Simulation summary

Q: What does HSE06+D3(BJ) give for In5GaAs2P4 (P1, no. 1) (remark: doubtful: it includes the strain energy of another functional's geometry)?
A: The energy of mixing from Ga3AsP2 and In3AsP2 in the Cmc21 structure is 6.391 meV/atom.